Calculated properties

compound; symmetry; system; functional; remark; result
Sc3HfCo4; Pmmm, #47; Sc_Hf[0] defect, 32-atom supercell, referenced to the pure elements; r2SCAN; -; E_form 0.36 eV
Hf3MnN; Cmcm; (110) surface, 6.2 Å film; HISS; -; calculated Eg 0.00 eV
MoRhPt; I4mm, #107; -; MACE-MPA-0 (machine-learned potential); -; volume per atom 15.2 Å3/atom
MnGaGe; P4/nmm, #129; Re_Ge defect, 1 out of 8; PET-OMat-S (machine-learned potential); -; substitution energy 1.17 eV
GdNiAl4Ge2; R-3m, #166; Si_Ge defect, 1 out of 8; r2SCAN; -; "density of electronic states g(E) within roughly 0.4 eV on either side of the Fermi level 0.217 states/eV per atom; total magnetic moment per cell 28.01 μ_B; maximum atom-resolved spin moment 7.082 μ_B"
Ag6Cu5Al; Amm2, #38; v_Cu[0] defect (next to 4 Ag and 8 Cu), 36-atom supercell, referenced to the pure elements; HSE06; doubtful: it includes the strain energy of another functional's geometry; E_form 0.71 eV
Pb6SSeTe4; P1; neutral Te vacancy (site 3 of 4), 36-atom cell, from the pure elements; HSE06; doubtful: it includes the strain energy of another functional's geometry; E_form 2.15 eV
Ba3SrAu4; Im-3m, #229; -; r2SCAN+SOC; -; density of electronic states g(E) within roughly 0.4 eV on either side of the Fermi level 0.701 states/eV per atom
AuCu3Sn2Bi2; P3m1, #156; Bi_i[0] defect, 32-atom supercell, referenced to the pure elements; PBEsol; -; E_form 1.90 eV
ZrTiC2; R-3m; (11-20) surface, 9.5 Å film; HSE12; doubtful: it includes the strain energy of another functional's geometry; specific surface energy 3.59 J/m²
BaAu3Si; R3m; (11-20) surface, 16.9 Å film; PET-OMAD-S (machine-learned potential); doubtful: the cells may differ in a second way, such as a distortion that only some of them made, so their differences needn't come from the stated change; specific surface energy 0.79 J/m²
Hf4MoPd3; P4/mmm; (110) surface, 9.2 Å film; HSE12s; -; electron work function 3.97 eV
LaPtAl; Pnma, #62; (001) surface plane, slab thickness = 3.9 Å; MS-PBEl; -; electron work function 2.14 eV
Mg3Pb4S3Se4; R3m, #160; Pb_Mg[0] defect (site 3 of 3), 42-atom supercell, referenced to the pure elements; HSE06; doubtful: it includes the strain energy of another functional's geometry; E_form 1.68 eV
Al3GaS4Se2; Cm, #8; -; r2SCAN; -; CBM effective mass 0.46 m₀
Pt5S4Se3Te3; P1, #1; v_Pt[0] defect (next to 2 S, 2 Se and 2 Te), 30-site supercell; rVV10; doubtful: the cell, or its vacuum, may be too small for this result; density of electronic states g(E) within roughly 0.4 eV on either side of the Fermi level 0.300 states/eV per atom
Hg8STe7; Fmm2; Al substituting for Hg (site 2 of 4), 1 in 16; PBEsol; -; calculated energy of the lowest unoccupied state relative to the highest occupied state 0.000 eV
Ba2BiInSe5; Cmc21; Ti substituting for Bi, 25% Ti; PBEsol; doubtful: the moment doesn't fit the electron count, so bands are partly filled on this k-mesh; "total magnetic moment per cell 0.889 μ_B; maximum atom-resolved spin moment 0.629 μ_B"
Sr3Ni4Cu4; I-42m; Y substituting for Sr, 1 in 9; HSE06; doubtful: the average over energy may be far from the value at the Fermi level itself, and can even change the other way; density of electronic states g(E) within roughly 0.4 eV on either side of the Fermi level 0.210 states/eV per atom
K2CuVS4; Fddd; As substituting for S, 1 in 16; r2SCAN+rVV10; -; calculated energy of the lowest unoccupied state relative to the highest occupied state 0.521 eV
NaMgSb; P4/nmm, #129; Li_Mg defect, 1 out of 8; r2SCAN; -; "lattice parameter a 4.597 Å; unit-cell parameter c 7.685 Å; mean distance between the dopant and its 12 nearest neighbours 3.214 Å; lattice volume change on a per-atom basis -1.285 %"
WVO4; P-42_1m, #113; (100) surface plane, slab thickness = 9.4 Å; HISS; doubtful: it includes the strain energy of another functional's geometry; specific surface energy 0.85 J/m²
RbZnP; P63/mmc; (11-20) surface, 6.1 Å film; r2SCAN; -; specific surface energy 0.50 J/m²
L10 VIr; -; (101) surface plane, slab thickness = 4.4 Å; LDA; doubtful; density of electronic states g(E) within roughly 0.2 eV on either side of the Fermi level 1.256 states/eV per atom